First-principles data

formula & space group & system & method & remark & result \\
\hline
polar orthorhombic Hf$_{0.5}$Zr$_{0.5}$O$_{2}$(001) thin film (space group Pca2_1) with silicon-terminated CoSi$_{2}$(001) top and bottom electrodes shorted together & - & 8 cation planes thick, ordered alloy, fluorite-type CoSi2 strained to fit the film, abrupt single-domain model, polarization counted from cubic fluorite, with 1 O added for each outermost cation at its top interface, polarized away from the top interface, at the interface that the polarization points toward & r2SCAN+rVV10 & not checked against measurements; the electrode is strained by up to 5.1% & surface density of contacts between the film's O and the electrode's Si 7.6 per nm²; minimum distance between O in the film and Si in the electrode 1.73 Å; interatomic distance averaged over O(film)···Si(electrode) contacts 1.73 Å; surface density of contacts between the film's Hf and the electrode's Si 15.1 per nm²; minimum distance between Hf in the film and Si in the electrode 2.82 Å; interatomic distance averaged over Hf(film)···Si(electrode) contacts 2.96 Å \\
low-cristobalite SiO$_{2}$(101) carrying 4.9 single (Q³) SiOH groups per 100 Å² & - & reaction O-As(NMe2)2* + H2O → O-As(NMe2)(OH)* + HNMe2 (co-reactant's ligand exchange; following O-H* + As(NMe2)3 → O-As(NMe2)2* + HNMe2; the grafted As is bonded to one O of the surface), in-plane supercell area of 1.63 nm² & HSE06-D3(BJ)//r2SCAN+rVV10 with a ωB97M-V cluster correction & not checked against measurements & E$_{ads}$ before reaction (negative = bound) -0.73 eV; energy of reaction ΔE$_{r}$ (reactants and products both separated) 0.03 eV; energy change on going from infinitely separated reactants to surface-bound products, before any desorb 0.40 eV \\
Si$_{3}$N$_{4}$ on polar GaN surfaces & - & Si dangling bond (backed by three N) (charge 0; spin moment 1 μB; 1.0 Å into the amorphous Si3N4 from the interface at the N face (000-1) of GaN; nearest its centre are Si at 0.0 Å, N at 1.8 Å and N at 1.8 Å) in a stack & PBEsol on HSE06 geometries & atoms' shifts narrowly missed their lab check; one small model of the interface & defect-induced initial-state Si 2p core-level shift for one atom 0.0 Å from the defect center 0.15 eV; defect-induced ΔE$_{B}$(N 1s) (initial state, averaged over 3 atoms 1.8 Å from the defect center) 0.07 eV; defect-induced initial-state Si 2p core-level shift for one atom 2.7 Å from the defect center 0.03 eV; defect-induced initial-state N 1s core-level shift for one atom 2.7 Å from the defect center 0.09 eV; defect-induced initial-state Si 2p core-level shift for one atom 2.9 Å from the defect center 0.02 eV; defect-induced initial-state Ga 2p core-level shift for one atom 3.0 Å from the defect center 0.02 eV \\
zinc-blende SiGe & F-43m & P on Ge's site next to interstitial O, an ordered alloy, charge 0, spin 1/2, about Cs symmetry, nucleus: Si with 1 P at 2.32 Å and 3 Ge at 2.37 to 2.41 Å, 2.32 Å from the atom with the most spin, mean of 2 alike & DD-PBE0 on HSE06 geometries & this charge is never the stable one; probably depends on the cell's size; sensitive to the k-mesh; the isotropic part lacks core polarization & isotropic hyperfine interaction with the ²⁹Si nucleus -54.5 MHz; anisotropic ²⁹Si hyperfine constant b (A∥ = a + 2b) -5.09 MHz \\